First-principles data

compound & space group & system & functional & remark & result \\
\hline
cubic aluminum & Fm$\bar{3}$m & vacancy-mediated jump of one Ta solute atom into an adjacent vacant Al site, d = 2.83 Å, Δ(x, y, z) = (0, 0.5, 0.5) in fractional coordinates & r²SCAN + a wind-force scattering model & this method missed its lab check & wind effective charge–resistivity product K for current along the hop direction (negative if the atom is pushed with the electrons) -1132 μΩ-cm \\
vapor-phase conversion of CrO$_{2}$Cl$_{2}$ and Si$_{2}$H$_{6}$ into CrH(O)$_{2}$Cl and SiH$_{3}$SiH$_{2}$Cl by exchange of ligands & - & - & ωB97X-D3(BJ) & - & distance between the Cr and Cl atoms of the reacting bond in the first reactant 2.11 Å; Cr–Cl Mayer bond order in the first reactant (reacting bond) 1.05; q$_{Hirshfeld}$(Cr) in the first reactant 0.70 e; R_Si–H (reacting bond in reactant 2) 1.49 Å; Mayer bond index for the Si-H bond that reacts in the second reactant 0.95; Hirshfeld atomic charge of Si at the reaction center in reactant 2 0.2 e \\
Si-rich a-SiN:H with 13 at.% H (Si$_{52}$N$_{56}$H$_{16}$ model) & - & reaction Si-N + NH3 → Si-NH2 + H-N of one molecule with one Si-N bond, at one 1.75 Å bond picked for a low transition state, with the attacked Si bonded to 3 N and 1 Si, and the leaving N to 1 H and 2 Si at angles of 109° and 123° to the bond & r²SCAN+rVV10 & the glass is a bond-switching model; the attacked bond doesn't fully break & transition-state ΔZPE with respect to the free molecule and the bare glass 0.00 eV; zero-point vibrational energy correction to the reaction energy (isolated molecule and bare glass as reactants) 0.13 eV \\
wurtzite AlN & P63mc & Al on N's site, charge +1, spin 3/2, about C3v symmetry, nucleus: Al with 4 Al at 2.37 to 2.39 Å, part of the defect and with the most spin & DD-PBE0 on HSE06 geometries & the isotropic part lacks core polarization & ²⁷Al isotropic hyperfine coupling constant 63.3 MHz; axial part b of the aluminum-27 hyperfine interaction (A∥ = A$_{iso}$ + 2b) -0.67 MHz \\
Ru(0001)-p(2×2)-O (θ = 1/4, hcp sites) & - & Cl atom (bonded to 3 Ru of the surface; one of 2 alike) of reacted GeCl4 (split into Cl2Ge (on O and Ru) and 2 × Cl (on Ru)), areal coverage of 0.99 per square nanometer & PBEsol ΔSCF on r²SCAN+rVV10 geometries & its lab check passed, but had no case like this; other products may be lower & binding energy of the Cl 2p3/2 photoemission line (zero at the Fermi level, calibrated using one measured line) 198.59 eV \\
tetragonal Ag$_{2}$CaGe$_{2}$ & I4/mmm & r2SCAN lattice parameters and atomic positions & r²SCAN + Boltzmann transport with a constant mean free path & this method missed its lab check; the mean Hall coefficient's sign depends on the scattering that is assumed; the bands' parts of the mean Hall coefficient nearly cancel, so unequal scattering could change even its sign & weak-field ordinary Hall coefficient at 295 K with the magnetic field along the a axis 0.347 ×10⁻¹⁰ m³/C; normal Hall coefficient at 295 K in a weak magnetic field parallel to c (negative for n-type conduction) -0.072 ×10⁻¹⁰ m³/C; direction-averaged ordinary low-field Hall coefficient R$_{H}$ at 295 K (negative for electrons) 0.208 ×10⁻¹⁰ m³/C \\
gas-phase dissociation LaH(NHMe)2⁺ (rearranged) → La(NHMe)2 + H⁺ & - & - & ωB97M-V//ωB97X-D3(BJ) & not checked against measurements & dissociation energy at 0 K 10.45 eV \\
hydroxylated (0001) surface of α-Al$_{2}$O$_{3}$ at a bridging OH coverage of 15.3 nm⁻² & - & band of the antisymmetric Hf-Cl stretch of Cl bonded to Hf (one mode per cell) at the reacting site after the step O-H* + HfCl4 → O-HfCl3* + HCl, cell area 1.4 nm² & rev-vdW-DF2 & the product may have lower forms & average length of the stretching bonds 2.415 Å \\